[PET-MAD-S 1.6 (machine-learned potential)] AlB2-type ZrB2 (space group P6/mmm), +3% shear strain between [0001] and [1-100]: energy relative to the unstrained cell = 5.997 meV/atom, shear stress = 6.488 GPa
[DFT (PBEsol)] SnAg₄Ni (space group C2/m, No. 12), on the lattice of PdAg4Sn (remark: without LO-TO splitting): highest zone-center phonon = 176 cm⁻¹
[DFT (PBEsol)] CsInW2O8 (space group P-3m1), -3% biaxial strain in the (10-10) plane: theoretical smallest direct gap = 4.541 eV
[LDA+SOC] W₂C (space group Pnnm, No. 58): theoretical band gap = 0.00 eV; vs experiment: W2C (orthorhombic, Pbcn): band gap = 0 eV (metallic, no gap)
[rSCAN] B2 CoSi, -2.25% biaxial strain in the (001) plane, other dimensions held: density of states within about 0.2 eV of the Fermi level = 0.516 states/eV per atom, mean Fermi velocity = 2.874 10⁵ m/s, spin polarisation near the Fermi level = -63.15 %, largest spin moment on one atom = 0.853 μB
[DFT (r2SCAN)] stannite CdCu₂SiTe₄, +3% biaxial strain in the (110) plane, other dimensions held: mean distance to the nearest neighbour = 2.637 Å, shortest distance from Cu to its first shell of neighbours = 2.622 Å, longest distance from Cu to its first shell of neighbours = 2.641 Å
[hybrid DFT (HSE06)] Ir2RhAl3 (space group Cmmm), +1% biaxial strain in the (001) plane: theoretical band gap = 0.00 eV
[DFT (r2SCAN)] B₄P₂BiSb (space group P4̄m2, No. 115): density = 5.989 g/cm³, mean distance to the nearest neighbour = 2.088 Å, lattice constant a = 3.474 Å, lattice constant c = 10.02 Å, mean distance from the Bi site to its 4 nearest neighbours = 2.299 Å
[r2SCAN+D3(BJ)] HfTe2 (space group P63mc): density of states within about 0.2 eV of the Fermi level = 0.189 states/eV per atom
[hybrid DFT (HSE06)] FeNaO₆Cl (space group P312, No. 149): magnetic moment = 0.22 μB per atom
[DFT (PBEsol)] Bi₃O₄Br (space group P4/mmm, No. 123): formation energy = -1.31 eV per atom
[hybrid DFT (HSE06)] La2Rh2Ag (space group P2/m), +2.4% biaxial strain in the (001) plane: theoretical band gap = 0.00 eV